DFT results

According to optB88-vdW//rev-vdW-DF2, the reaction Hf(MeCp)2N* + H* → Hf(MeCp)N* + MeCpH* on Hf/N-terminated HfN(100) (MeCpH: 1-methylcyclopentadiene) (remark: this method puts whole depositions too far uphill; an adsorbate's ring lies on the surface, and has nearly left its metal) has a reaction energy (each species adsorbed separately) of 0.73 eV.

At the r2SCAN ΔSCF on r2SCAN+rVV10 geometries level, an O atom (in C4H13N2OTi; bonded to H and Ti; accepting an H bond from O) of the adsorbed product of the step O-Ti(NMe2)3* + H2O → O-Ti(NMe2)2(OH)* + HNMe2 (earlier: Ti(NMe2)4 binds at O-H and loses NMe2 as HNMe2) on hydroxylated (0001) slab of hexagonal La2O3 (OH coverage: 10.0 nm⁻²) (adsorbate coverage of 0.83 per nm²) (remark: not checked against measurements; one of several forms of this termination; the surface is metastable, as it has a lower form; the product may have lower forms) shows an initial-state part of the O 1s shift (relative to O bonded to 2 H in gaseous H2O) of -1.71 eV.

According to HSE06 on r2SCAN geometries, an O atom (bonded to 3 In and 1 Zn; to 3 In and 2 Zn without the defect; 3.27 Å from the defect) at interstitial H (charge -1; as H on metal; nearest metals Zn at 1.7 Å, In at 2.0 Å, Zn at 2.7 Å, In at 2.8 Å and Zn at 2.9 Å) in amorphous In-Zn-O with In:Zn = 1:2 (remark: such values missed their lab check; a learned potential made the glass; usually not the lowest form at this charge; includes a lasting rearrangement of the glass) has a quadrupole coupling C_Q of ¹⁷O of 2.50 MHz.

At the HISS level, Ba on Hf's site next to Ta on Hf's site in monoclinic HfO2 (space group P21/c) (net spin 1 μB at charge +2 and 0 μB at charge +1) (remark: such barriers missed their lab check, and real ones can be far lower) shows a classical capture barrier from the configuration-coordinate curves (electron capture at charge +2) of 2.35 eV.